Simulation summary

We ran LAK on r2SCAN geometries on an In atom (bonded to 5 O; 2.86 Å from the defect) at an O vacancy (charge +2; the missing O was bonded to 3 In; nearest metals In at 2.4 Å, In at 2.6 Å, In at 2.9 Å, In at 2.9 Å and Zn at 3.2 Å) in amorphous In-Ga-Zn oxide (In:Ga:Zn = 10:1:1) (remark: such values missed their lab check, which had only other elements; a learned potential made the glass) and found that its ¹¹⁵In NMR quadrupolar coupling parameter C_Q is 128 MHz.
When a self-supporting film (orientation (111), thickness 1.1 nm) of cubic Rh [Fm-3m] (thickness 5 ML, temperature 300 K, current direction [1-21]) is calculated with DFT-r2SCAN (remark: not checked against measurements; magnetic here, unlike the bulk, perhaps spuriously; functionals differ widely on its moments), the conductance per unit width in the ballistic limit is 24.6 G₀/nm, the area-specific ballistic conductance G_bal/A is 1.73 ×10¹⁵ S/m², the area-normalized ballistic conductance relative to bulk is 0.752, the conductivity normalised by its bulk value at the same constant τ is 0.616 and the relative contribution of the higher-conductance spin channel to the ballistic conductance is 50 %.
We ran DFT-r2SCAN on rock salt AlN with Zr on 12.5% of the cation sites and compensating vacancies on 4.17% of the cation sites (stress-free, one quasi-random Al40Zr6N48 cell) (remark: the same calculation in r2SCAN+rVV10 missed its lab check) and found that its energy relative to the wurtzite phase is 262.9 meV per formula unit.
We ran DFT-r2SCAN on a Zn atom (bonded to 4 O at 1.92 to 2.08 Å) in amorphous InGaZnO4 (defect-free, quenched sample 7) (remark: such values missed their lab check; a learned potential made the glass) and found that its C_Q (e²qQ/h) of ⁶⁷Zn is 17.6 MHz and its asymmetry η_Q of the quadrupole coupling tensor is 0.19.
We ran PBEsol on HSE06 geometries on Sb at the Hf position (Sb(Hf)) in monoclinic HfO4Zr [Pc] (polar orthorhombic phase, Hf and Zr in alternate (001) planes, charge -2, spin 1/2, about C1 symmetry, nucleus: Zr with 7 O at 2.08 to 2.29 Å, 3.33 Å from the atom with the most spin) (remark: hardly checked against measurements for such a metal; this charge is never the stable one; a lower, rearranged state exists; much of the isotropic part may be the PAW potential's error; the isotropic part is numerically unsure by about 3 MHz; the orbital term is left out, and may be large; the isotropic part lacks core polarization) and found that its isotropic ⁹¹Zr HFCC is 31.1 MHz.
We ran DFT-HSE06 on Mg_Ga + H near the interface of amorphous Al2O3 on amorphous InGaZnO4 (2.3 Å from interface 1 on the amorphous InGaZnO4 side) (remark: one site in one model; shallow levels aren't counted; includes a wider rearrangement of the stack) and found that its stable charge state at the a-InGaZnO4 VBM is 2 e and its defect charge state with the Fermi level at the conduction band edge of amorphous InGaZnO4 is 0.00 e.
When dissociative ionization of gas-phase FeI2 by electron impact to give FeI⁺ + I + 2e⁻ is calculated with B2GP-PLYP-D3(BJ)//ωB97X-D3(BJ) (remark: not checked against measurements; includes a large, rough spin-orbit shift), the thermochemical onset at 0 K is 11.01 eV.
We ran DFT-HSE06 on regular network Zn-O bond near the interface of a-InGaZn4O7 with an a-HfO2 overlayer (1.9 Å into the amorphous InGaZn4O7 from interface 2, total charge 0, reaction: Zn-O + H2 → Zn-H + H-O) (remark: one path at one site in one model; may include a change elsewhere in the stack; not checked against measurements) and found that its E_IS relative to neutral site + H2(g) is 0.22 eV, its relative energy of the transition state (zero: separated neutral site and H2 gas molecule) is 0.94 eV and its FS energy referenced to the separated reactants, neutral site and gas-phase H2 is 0.73 eV.